| Compound | Case | Theory | Remark | Result |
|---|---|---|---|---|
| water-induced Si–O bond scission in aqueous Si(OH)2F-OSiH3 (a molecular model of SiO2) | microsolvated by 2 additional waters, in pure water, associative channel | DLPNO-CCSD(T)/CBS//B3LYP-D4 plus ωB97M-V/SMD solvation | this method missed its lab check | Gibbs free energy barrier at 25 °C (largest rise from the reactants or any preceding minimum) 74.6 kJ mol⁻¹; log₁₀(k_TST/s⁻¹) per bond (pure H₂O, 25 °C) -0.3 |
| reaction in which H2O2 in water oxidizes the germanium–silicon bond of the SiGe model cluster GeH(GeH3)(SiH3)-SiH3 | 3 further explicit waters, etchant at 1 mol/L, a second alternative to the lowest path found, one-step oxidation | ωB97M-V/C-PCM//B3LYP-D4 | this method missed its lab check; ωB97M-V's barriers for Ge and SiGe are far above those from measured etch rates | Gibbs free energy barrier at 25 °C (largest rise from the reactants or any preceding minimum) 143.9 kJ mol⁻¹ |
| Si(OH)2F-NHSiH3 + HO2⁻ (O-O intact) in aqueous solution, Si-N bond cleavage (silicon nitride cluster model) | 3 additional explicit water molecules, 1 M etchant, associative mechanism | ωB97M-V/SMD//B3LYP-D4 | this method missed its lab check; ωB97M-V's Si-N barriers are far below those from measured etch rates | Gibbs free energy barrier at 25 °C (largest rise from the reactants or any preceding minimum) 37.8 kJ mol⁻¹; log10(k_Eyring/s⁻¹) per bond at 25 °C with 1 mol/L etchant 6.2; log k_2 (Eyring, per bond, k_2 in M⁻¹ s⁻¹, 25 °C, infinite dilution) 9.8 |
| water-induced Si–O bond scission in aqueous SiH2(GeH3)-OH (a molecular model of SiGe) | microsolvated by 3 additional waters, in pure water, associative channel | r2SCAN-D4/SMD//B3LYP-D4 | this method missed its lab check | Gibbs free energy barrier at 25 °C (largest rise from the reactants or any preceding minimum) 77.8 kJ mol⁻¹; log₁₀(k_TST/s⁻¹) per bond (pure H₂O, 25 °C) -0.8 |
| the aqueous cleavage of the Ge-O bond of GeH(SiH3)2-OH (a cluster model of SiGe) by OH⁻ | 3 further explicit waters, etchant at 1 mol/L, associative path | ωB97M-V/SMD//B3LYP-D4 | this method missed its lab check | Gibbs free energy barrier at 25 °C (largest rise from the reactants or any preceding minimum) 36.9 kJ mol⁻¹; log10(k_Eyring/s⁻¹) per bond at 25 °C with 1 mol/L etchant 6.3; log k_2 (Eyring, per bond, k_2 in M⁻¹ s⁻¹, 25 °C, infinite dilution) 6.3 |
| acid hydrolysis of the Si–O bond in the SiO2 cluster model Si(OH)2F-OSi(OH)3 by aqueous H3O⁺ | 4 additional explicit water molecules, 1 M etchant, associative mechanism | PBE0-D3(BJ)/SMD//B3LYP-D4 | this method missed its lab check; probably too high, as the hydronium must stay beside the bond | Gibbs free energy barrier at 25 °C (largest rise from the reactants or any preceding minimum) 63.7 kJ mol⁻¹; log10(k_Eyring/s⁻¹) per bond at 25 °C with 1 mol/L etchant 1.6 |
| the aqueous oxidation of the Si-Ge bond of Si(GeH3)(OH)F-GeH3 (a cluster model of SiGe) by peracetic acid | 3 further explicit waters, etchant at 1 mol/L, an alternative to the lowest path found, multistep oxidation | ωB97M-V/C-PCM//B3LYP-D4 | this method missed its lab check; ωB97M-V's barriers for Ge and SiGe are far above those from measured etch rates | Gibbs free energy barrier at 25 °C (largest rise from the reactants or any preceding minimum) 77.7 kJ mol⁻¹ |
| aqueous Zn(OH)(H2O)2-SeH + HF reaction (Zn–Se cleavage, ZnSe cluster model) | 3 extra explicit H2O, [etchant] = 1 M, incoming ligand coordinates to the metal first | LC-ωPBE-D3(BJ)/SMD//B3LYP-D4 | this method missed its lab check; the metal has fewer neighbors than in many solids, so may react far more easily than its film; the metal may hold too few waters; ωB97M-V's barriers on metals are below measured ones | Gibbs free energy barrier at 25 °C (largest rise from the reactants or any preceding minimum) 60.6 kJ mol⁻¹; log10(k_Eyring/s⁻¹) per bond at 25 °C with 1 mol/L etchant 2.2 |
| H3PO4-induced Y–O bond scission in Y(OH)2(H2O)-OSi(OH)3 (a cluster representing yttrium silicate) in water | 3 extra explicit H2O, [etchant] = 1 M, incoming ligand coordinates to the metal first | LC-ωPBE-D3(BJ)/SMD//B3LYP-D4 | this method missed its lab check; the metal has fewer neighbors than in many solids, so may react far more easily than its film; the metal may hold too few waters; ωB97M-V's barriers on metals are below measured ones; forms with a further bridge, which can be much lower, were left out | Gibbs free energy barrier at 25 °C (largest rise from the reactants or any preceding minimum) 40.9 kJ mol⁻¹; log10(k_Eyring/s⁻¹) per bond at 25 °C with 1 mol/L etchant 5.6 |
| aqueous cleavage of the Si-Ge bond of SiH-Ge at a corner of a ten-atom cage cut from silicon and capped with H, as on a (111) face, with Si elsewhere (a cluster model of SiGe) by HF2⁻ | 3 additional explicit water molecules, 1 M etchant, associative mechanism | LC-ωPBE-D3(BJ)/SMD//B3LYP-D4 | this method missed its lab check; rough, as its top isn't a saddle; ωB97M-V's barriers for Ge and SiGe are far above those from measured etch rates | Gibbs free energy barrier at 25 °C (largest rise from the reactants or any preceding minimum) 118.5 kJ mol⁻¹; log10(k_Eyring/s⁻¹) per bond at 25 °C with 1 mol/L etchant -8.0 |
| aqueous oxidation of the Si-Ge bond of Si(OH)2-Ge on an edge of a ten-atom cage cut from silicon and capped with H, as on a (100) face, with Si elsewhere (a cluster model of SiGe) by HO2⁻ | 1 M etchant, +3 explicit H2O, multi-step oxidation | ωB97M-V/SMD//B3LYP-D4 | this method missed its lab check; ωB97M-V's barriers for Ge and SiGe are far above those from measured etch rates | Gibbs free energy barrier at 25 °C (largest rise from the reactants or any preceding minimum) 40.3 kJ mol⁻¹; log10(k_Eyring/s⁻¹) per bond at 25 °C with 1 mol/L etchant 5.7; log k_2 (Eyring, per bond, k_2 in M⁻¹ s⁻¹, 25 °C, infinite dilution) 9.5 |
| aqueous oxidation of the Si-Ge bond of SiH-Ge at a corner of a ten-atom cage cut from silicon and capped with H, as on a (111) face, with Si elsewhere (a cluster model of SiGe) by peracetic acid | microsolvated by 3 additional waters, 1 mol/L etchant, concerted oxidation | PBE0-D3(BJ)/SMD//B3LYP-D4 | this method missed its lab check; ωB97M-V's barriers for Ge and SiGe are far above those from measured etch rates | Gibbs free energy barrier at 25 °C (largest rise from the reactants or any preceding minimum) 106.5 kJ mol⁻¹; log10(k_Eyring/s⁻¹) per bond at 25 °C with 1 mol/L etchant -5.9 |
| Ge-Ge bond cleavage by F⁻ in the germanium cluster model Ge(GeH3)(OH)2-GeH3 in water | 4 additional explicit water molecules, 1 M etchant, direct pathway without an adduct, not the lowest path found | PBE0-D3(BJ)/SMD//B3LYP-D4 | this method missed its lab check; ωB97M-V's barriers for Ge and SiGe are far above those from measured etch rates | Gibbs free energy barrier at 25 °C (largest rise from the reactants or any preceding minimum) 106.8 kJ mol⁻¹ |
| Si-H oxidation in Si(OSiH3)2(SiH3)-H by aqueous HO2⁻ (Si native oxide cluster model) | 1 M etchant, +3 explicit H2O, multi-step oxidation | r2SCAN-D4/SMD//B3LYP-D4 | this method missed its lab check | Gibbs free energy barrier at 25 °C (largest rise from the reactants or any preceding minimum) 19.7 kJ mol⁻¹; log10(k_Eyring/s⁻¹) per bond at 25 °C with 1 mol/L etchant 9.3 |
| aqueous cleavage of the Hf-O bond in Hf(OH)3-OZr(OH)3 (cluster model of doped or mixed HfO2) by HF with H3O⁺ | etchant conc. 1 M, its parts pre-associated, 3 added explicit waters, alternate to the lowest path located, metal takes up the entering group first | LC-ωPBE-D3(BJ)/SMD//B3LYP-D4 | this method missed its lab check; the metal has fewer neighbors than in many solids, so may react far more easily than its film; the metal may hold too few waters; ωB97M-V's barriers on metals are below measured ones; forms with a further bridge, which can be much lower, were left out | Gibbs free energy barrier at 25 °C (largest rise from the reactants or any preceding minimum) 59.7 kJ mol⁻¹ |
| the aqueous cleavage of the W-O bond of WO2(OH)-OWO2OH (a cluster model of WO3) by HCl | 3 further explicit waters, etchant at 1 mol/L, its parts already together, an alternative to the lowest path found, a path on which the metal first binds the new group | PBE0-D3(BJ)/SMD//B3LYP-D4 | this method missed its lab check; the metal has fewer neighbors than in many solids, so may react far more easily than its film; the metal may hold too few waters; ωB97M-V's barriers on metals are below measured ones; forms with a further bridge, which can be much lower, were left out | Gibbs free energy barrier at 25 °C (largest rise from the reactants or any preceding minimum) 47.5 kJ mol⁻¹ |
| reaction in which H2O2 in water oxidizes the gallium–arsenic bond of the GaAs model cluster Ga(OH)2(H2O)-AsH2 | 2 further explicit waters, etchant at 1 mol/L, a second alternative to the lowest path found, multistep oxidation | ωB97M-V/SMD//B3LYP-D4 | this method missed its lab check; probably too high, as this functional overestimates saddles with a long O-O bond; the metal has fewer neighbors than in many solids, so may react far more easily than its film; the metal may hold too few waters; ωB97M-V's barriers on metals are below measured ones | Gibbs free energy barrier at 25 °C (largest rise from the reactants or any preceding minimum) 118.5 kJ mol⁻¹ |
| aqueous Al(OH)2(H2O)-AsH2 + H3PO4 reaction (Al–As cleavage, AlAs cluster model) | 3 additional explicit water molecules, 1 M etchant, direct pathway without an adduct, not the lowest path found | r2SCAN-D4/SMD//B3LYP-D4 | this method missed its lab check; the metal has fewer neighbors than in many solids, so may react far more easily than its film; the metal may hold too few waters; ωB97M-V's barriers on metals are below measured ones | Gibbs free energy barrier at 25 °C (largest rise from the reactants or any preceding minimum) 34.2 kJ mol⁻¹ |
| aqueous Zr(OH)3-OZr(OH)3 + F⁻ reaction (Zr–O cleavage, ZrO2 cluster model) | 6 additional explicit waters, etchant concentration 1 mol L⁻¹, via initial coordination of the entering ligand to the metal, not the lowest route located | ωB97M-V/SMD//B3LYP-D4 | this method missed its lab check; the metal has fewer neighbors than in many solids, so may react far more easily than its film; the metal may hold too few waters; ωB97M-V's barriers on metals are below measured ones; forms with a further bridge, which can be much lower, were left out | Gibbs free energy barrier at 25 °C (largest rise from the reactants or any preceding minimum) 61.2 kJ mol⁻¹ |
| the aqueous cleavage of the Sn-O bond of SnF3-OSi(OH)3 (a cluster model of a silicate of Sn) by HF with H3O⁺ | 3 further explicit waters, etchant at 1 mol/L, its parts already together, a path on which the metal first binds the new group | ωB97M-V/SMD//B3LYP-D4 | this method missed its lab check; the metal has fewer neighbors than in many solids, so may react far more easily than its film; the metal may hold too few waters; ωB97M-V's barriers on metals are below measured ones; forms with a further bridge, which can be much lower, were left out | Gibbs free energy barrier at 25 °C (largest rise from the reactants or any preceding minimum) 31.2 kJ mol⁻¹; decadic logarithm of the Eyring–Polanyi rate per bond in s⁻¹ at 25 °C with the pre-formed etchant complex at 1 mol dm⁻³ 7.3 |
| water-induced Si–Ge bond scission in aqueous SiF3-Ge(GeH3)3 (a molecular model of SiGe) | microsolvated by 3 additional waters, in pure water, associative channel | LC-ωPBE-D3(BJ)/SMD//B3LYP-D4 | this method missed its lab check; ωB97M-V's barriers for Ge and SiGe are far above those from measured etch rates | Gibbs free energy barrier at 25 °C (largest rise from the reactants or any preceding minimum) 97.3 kJ mol⁻¹; log₁₀(k_TST/s⁻¹) per bond (pure H₂O, 25 °C) -4.2 |
| the aqueous cleavage of the Si-O bond of Si(OH)F2-OSiH3 (a cluster model of SiO2) by HF2⁻ | 6 further explicit waters, etchant at 1 mol/L, associative path | LC-ωPBE-D3(BJ)/SMD//B3LYP-D4 | this method missed its lab check | Gibbs free energy barrier at 25 °C (largest rise from the reactants or any preceding minimum) 33.4 kJ mol⁻¹ |
| aqueous cleavage of the Sn-O bond of Sn(CH3)(OH)2-OSn(OH)2CH3 (a cluster model of a tin-oxo resist) by water (helped by NH3) | 3 more waters included explicitly, 1 mol dm⁻³ etchant, proceeds by hydrolysis | LC-ωPBE-D3(BJ)/SMD//B3LYP-D4 | this method missed its lab check; the metal has fewer neighbors than in many solids, so may react far more easily than its film; the metal may hold too few waters; ωB97M-V's barriers on metals are below measured ones; forms with a further bridge, which can be much lower, were left out | Gibbs free energy barrier at 25 °C (largest rise from the reactants or any preceding minimum) 36.6 kJ mol⁻¹; log10(k_Eyring/s⁻¹) per bond at 25 °C with 1 mol/L etchant 6.4 |
| aqueous Si(OH)F2-OSiH3 + H3PO4 reaction (Si–O cleavage, SiO2 cluster model) | 2 additional explicit water molecules, 1 M etchant, associative mechanism | LC-ωPBE-D3(BJ)/SMD//B3LYP-D4 | this method missed its lab check | Gibbs free energy barrier at 25 °C (largest rise from the reactants or any preceding minimum) 44.2 kJ mol⁻¹; log10(k_Eyring/s⁻¹) per bond at 25 °C with 1 mol/L etchant 5.0 |
| the aqueous cleavage of the Si-Si bond of SiF3-Si(GeH3)3 (a cluster model of SiGe) by water | 3 further explicit waters, in pure water, associative path | ωB97M-V/C-PCM//B3LYP-D4 | this method missed its lab check | Gibbs free energy barrier at 25 °C (largest rise from the reactants or any preceding minimum) 92.5 kJ mol⁻¹; log₁₀(k_TST/s⁻¹) per bond (pure H₂O, 25 °C) -3.4 |
| the aqueous cleavage of the Si-Si bond of SiH(SiH3)2-SiH3 (a cluster model of silicon) by HF2⁻ | no further explicit waters, etchant at 1 mol/L, an alternative to the lowest path found, associative path | PBE0-D3(BJ)/SMD//B3LYP-D4 | this method missed its lab check; with so few waters the barrier may be far off | Gibbs free energy barrier at 25 °C (largest rise from the reactants or any preceding minimum) 97.8 kJ mol⁻¹ |
| aqueous Si(OSiH3)(OH)2-OSiH3 + H3PO4 reaction (Si–O cleavage, SiO2 cluster model) | cluster-continuum, 1 added explicit waters, etchant at 1 M, addition–elimination via an adduct | ωB97M-V/SMD//B3LYP-D4 | this method missed its lab check | Gibbs free energy barrier at 25 °C (largest rise from the reactants or any preceding minimum) 82.0 kJ mol⁻¹; log10(k_Eyring/s⁻¹) per bond at 25 °C with 1 mol/L etchant -1.6; log k_2 (Eyring, per bond, k_2 in M⁻¹ s⁻¹, 25 °C, infinite dilution) -1.6 |
| aqueous-phase scission of the tin–oxygen bond in Sn(OH)3-OSn(OH)3 (a molecular model for SnO2) by the HF2⁻ ion | no additional explicit H2O molecules, 1 mol/L etchant, path in which the incoming group first binds to the metal | ωB97M-V/SMD//B3LYP-D4 | this method missed its lab check; the metal has fewer neighbors than in many solids, so may react far more easily than its film; the metal may hold too few waters; with so few waters the barrier may be far off; ωB97M-V's barriers on metals are below measured ones; forms with a further bridge, which can be much lower, were left out | Gibbs free energy barrier at 25 °C (largest rise from the reactants or any preceding minimum) 52.7 kJ mol⁻¹; log10(k_Eyring/s⁻¹) per bond at 25 °C with 1 mol/L etchant 3.6 |
| the aqueous cleavage of the Si-C bond of Si(OH)3-CH2F (a cluster model of a low-k film, as made or after a plasma) by water | 3 further explicit waters, in pure water, an alternative to the lowest path found, associative path | ωB97M-V/C-PCM//B3LYP-D4 | this method missed its lab check | Gibbs free energy barrier at 25 °C (largest rise from the reactants or any preceding minimum) 181.7 kJ mol⁻¹ |
| the aqueous oxidation of the Si-Si bond of SiH-Si under the dimer of a nine-atom cage cut from Si(100) and capped with H (a cluster model of silicon) by peracetic acid | 3 further explicit waters, etchant at 1 mol/L, multistep oxidation | r2SCAN-D4/SMD//B3LYP-D4 | this method missed its lab check | Gibbs free energy barrier at 25 °C (largest rise from the reactants or any preceding minimum) 75.6 kJ mol⁻¹; log10(k_Eyring/s⁻¹) per bond at 25 °C with 1 mol/L etchant -0.4 |
| rupture of the Si–N linkage upon H2F3⁻ attack on Si(NHSiH3)2(NH2)–NH2 (a molecular model of silicon nitride) in aqueous media | 3 additional explicit water molecules, 1 M etchant, associative mechanism, second alternative to the lowest pathway found | ωB97M-V/SMD//B3LYP-D4 | this method missed its lab check; ωB97M-V's Si-N barriers are far below those from measured etch rates | Gibbs free energy barrier at 25 °C (largest rise from the reactants or any preceding minimum) 33.4 kJ mol⁻¹ |
| aqueous-phase scission of the molybdenum–oxygen bond in MoO2(OH)-OMoO2OH (a molecular model for MoO3) by the HF2⁻ ion | 3 additional explicit waters, etchant concentration 1 mol L⁻¹, via initial coordination of the entering ligand to the metal, not the lowest route located | r2SCAN-D4/SMD//B3LYP-D4 | this method missed its lab check; the metal has fewer neighbors than in many solids, so may react far more easily than its film; the metal may hold too few waters; ωB97M-V's barriers on metals are below measured ones; forms with a further bridge, which can be much lower, were left out | Gibbs free energy barrier at 25 °C (largest rise from the reactants or any preceding minimum) 31.5 kJ mol⁻¹ |